Calculated properties

formula	symmetry	theory	volume [Å³/atom]
Rh3LaGe2	P6/mmm, hexagonal	r2SCAN+rVV10	17
Ta2Pd3	I4/mmm	r²SCAN	16